## Hf2TaTe6 (C2/m), sheet, 2 layers
BEEF-vdW results
average DOS within approximately ±0.2 eV of the Fermi level: 0.447 states/eV per atom

## Hf4Se9SnTe (Cm), 2D form, 1 layer
r²SCAN+D3(BJ) results
energy of cleavage: 0.32 J/m2

## CuNi3Y2 (P6_3/mmc)
PET-OMat-S (machine-learned potential) results
lowest optical phonon frequency at Γ (imaginary shown as negative): 69.83 cm-1

## Mg8Pd2Sn3 (Cmmm), neutral Mg vacancy (7-fold site), 26-atom cell
r2SCAN meta-GGA results
remark: doubtful: the result may have an error that comes from the set-up or the analysis
average outward displacement of the defect's nearest neighbors: 0.060 Å